DFT results

tetragonal lithium indate
functional: DFT-r2SCAN
ε_elec from r2SCAN: 3.97

NaPd3H2 (11-20) (space group P-3m1)
functional: r2SCAN+rVV10
workfunction: 4.2 eV